DFT results

(0001)-oriented hexagonal Zn3YMg3 surface in P63/m, hexagonal, 6.8 Å slab / r2SCAN+D3(BJ)-ATM / workfunction 3.86 eV
hexagonal Au2Pd3Sr in P6/mmm, hexagonal, neutral Pd self-interstitial (Pd_i), cell size N_atoms = 36 / r2SCAN / maximum host-atom displacement 0.494 Å